tetragonal ordered Ba₀.₅Sr₀.₅Po [P4/mmm] was studied in WC (remark: doubtful: it includes the strain energy of another functional's geometry), where its mixing enthalpy with respect to Fm3̄m BaPo and Fm3̄m SrPo equals 18.13 meV per atom.